Q: What does r²SCAN give for low-density amorphous InGaZnO4 (5.53 g/cm³) with an O vacancy (simulation cell of 168 atoms, sample ID 4) (remark: a learned potential made the glass; not checked against measurements; corrected for the glass's own relaxation)?
A: The long-range Em from the lowest-energy site in the +2 charge state is 1.30 eV.